DFT results

Compound	Symmetry	Theory	Formation energy [eV/atom]
CuAl2Sn2P5	C2	r2SCAN+rVV10	-0.35